DFT results

[PET-OMAD-S (machine-learned potential)] Y₂Sc₂InN₅ [I4/mmm], (001) in-plane biaxial strain of -1.6%: volume = 12.5 Å³ per atom
[r2SCAN] TiNbGeSi₃ [C2], -0.5% [100] uniaxial strain (remark: doubtful: it includes the strain energy of another functional's geometry): energy relative to the unstrained structure = 1.339 meV per atom
[vdW-DF] CdZn₃S₃Se [P3m1]: directional harmonic mean hole mass ⟨1/m_h*⟩⁻¹ = 0.350 m_e, G_Hill = 22.73 GPa, modulus of elasticity (Hill average) = 58.85 GPa, elastic constant C11 = 76.92 GPa, elastic constant C12 = 33.06 GPa
[r²SCAN+rVV10] La₂Mn₂O₇ [Fd3̄m]: magnetic moment per atom = 0.55 Bohr magnetons per atom
[PBE] NiAuSn₈ [C222], +4.5% [001] uniaxial strain: density of states within about 0.2 eV of the Fermi energy = 0.431 states/eV per atom, applied uniaxial stress (σ > 0 for tension) = 3.345 GPa
[LDA] CdS [P-6m2] (remark: doubtful: it includes the strain energy of another functional's geometry): total energy per atom referenced to the wurtzite (B4) structure = 297.0 meV per atom
[RPBE] Na₆MnTe₄ [P6₃mc], collinear AFM, moments changing sign from one (0001) plane to the next: magnetic moment per atom = 0.00 Bohr magnetons per atom
[WC] low quartz (SiO₂) (remark: doubtful: it includes the strain energy of another functional's geometry): relative energy vs. the P212121 polymorph = -8.88 meV per atom
[B3LYP] MgScSe₂I [P2/m], fixed MgAlSe₂I cell: calculated smallest valence-to-conduction band gap at the same k-point = 2.391 eV
[PBE] NbMo [R-3m] (remark: doubtful: it includes the strain energy of another functional's geometry): formation enthalpy = 0.27 eV atom⁻¹
[LAK] HfTaV₄N₆ [P3m1]: density of states within about 0.4 eV of the Fermi energy = 0.687 states/eV per atom
[PBE] HfZrS4, sheet: electron affinity = 5.20 eV
[PBE] W₃S₄Se₂, nanosheet (remark: doubtful): electron affinity = 3.24 eV
[PBEsol] Pt₆ZnSn [P4/mmm], +1.2% [001] uniaxial strain: volume = 15.4 Å³ per atom
[PBEsol] W₆FeNi [Pm3̄]: density of states within about 0.2 eV of the Fermi energy = 0.931 states/eV per atom, spin polarization near E_F = 7.19 %, largest atomic spin magnetic moment = 1.712 μB
[PBEsol] Nb₄ZrN₅ [R3̄m], under an applied pressure of 6 GPa: volume = 10.5 Å³ per atom